[HSE] Y_Mo–H_ad complex in free-standing monolayer 2H-MoS2 (remark: the same atoms are lower as another defect; such sites, shapes and spins missed their lab check): q_Bader(Y), charge state -1 = 1.76 e, nearest-neighbor H–S distance in charge state -1 = 1.35 Å, elevation of the hydrogen atom above the sheet's outer plane of atoms with charge -1 = 1.19 Å, q_Bader(H), charge state -1 = 0.06 e, net spin magnetic moment (q = -2) = 0.0 μB, nearest-neighbor Y–S distance in charge state -2 = 2.58 Å